Within DFT (r2SCAN), vacancy-compensated Mg-doped Pca2₁ HfO2, Mg on 3.12% of cation sites and vacancies on 1.56% of O sites ((001)-oriented film at +2% epitaxial strain, biaxial, one Hf31MgO63 special quasirandom structure, uniform switching through the t-phase) (remark: not checked against measurements; the tetragonal structure is no minimum here, so the path may pass by others) is found to have a ΔE between final and initial polarization states, E_final − E_initial, with dopants kept on their original sites of 8.9 meV per formula unit and a P_s = ΔP/2 along the c axis of 40.4 μC/cm2.
Within DFT (r2SCAN), polar orthorhombic (Pca21) Hf0.75Zr0.25O2 with Ti on 3.12% of the cation sites (stress-free, one quasi-random Hf23Zr8TiO64 cell, uniform polarization reversal with the polar and spacer layers swapping roles) (remark: not checked against measurements) is found to have a ΔE between final and initial polarization states, E_final − E_initial, with dopants kept on their original sites of -0.7 meV per formula unit and a P_s = ΔP/2 along the c axis of 51.6 μC/cm2.
o-ZrO2 (Pca2_1) anion-doped with S on 1.56% of the anion sublattice (zero stress, Zr32O63S supercell, homogeneous switching with the polar and spacer layers exchanging roles) was studied in DFT (r2SCAN) (remark: not checked against measurements), where its ΔE between final and initial polarization states, E_final − E_initial, with dopants kept on their original sites equals 18.6 meV per formula unit and its P_s = ΔP/2 along the c axis equals 50.5 μC/cm2.
Within DFT-PBEsol, vacancy-compensated Sc-doped Pca2₁ HfO2, Sc on 6.25% of cation sites and vacancies on 1.56% of O sites (uniform switching with polar-spacer interchange, (001) film, ε_biax = 0%, one quasirandom Hf30Sc2O63 cell) (remark: not checked against measurements) is found to have a ΔE between final and initial polarization states, E_final − E_initial, with dopants kept on their original sites of 12.7 meV per formula unit and a P_s = ΔP/2 along the c axis of 50.5 μC/cm2.
Within r2SCAN+rVV10, Y- and V-codoped o-HfO2 (Pca2₁), Y at 6.25% and V at 6.25% of the cation sublattice (stress-free boundary conditions, one quasirandom Hf28Y2V2O64 simulation cell, whole-cell polarization switching that swaps polar and spacer layers) (remark: not checked against measurements) is found to have a ΔE between final and initial polarization states, E_final − E_initial, with dopants kept on their original sites of 0.3 meV per formula unit and a P_s = ΔP/2 along the c axis of 46.2 μC/cm2.